First-principles data

1. monoclinic zirconium(IV) oxide (P21/c), Al_Zr–Cl_O complex, charge +1, spin 1/2, on the O site with 3 Zr at a mean 2.09 Å, about C1 symmetry, nucleus: Zr with 7 O at 2.01 to 2.41 Å, 2.17 Å from the atom with the most spin: r2SCAN on HSE06 geometries (remark: this charge is never the stable one; the isotropic part is numerically unsure by about 3 MHz; the isotropic part lacks core polarization; in a test radical the isotropic part was over 25% off the all-electron value) ⁹¹Zr isotropic hyperfine coupling constant 10.9 MHz
2. hafnium zirconate (Pc), W_Hf–H_i complex, polar orthorhombic phase, Hf and Zr in alternate (001) planes, charge -2, spin 1/2, about C1 symmetry, nucleus: Zr with 7 O at 2.03 to 2.35 Å, 3.76 Å from the atom with the most spin: PBEsol on HSE06 geometries (remark: hardly checked against measurements for such a metal; the isotropic part is numerically unsure by about 3 MHz; the isotropic part lacks core polarization) ⁹¹Zr isotropic hyperfine coupling constant -8.70 MHz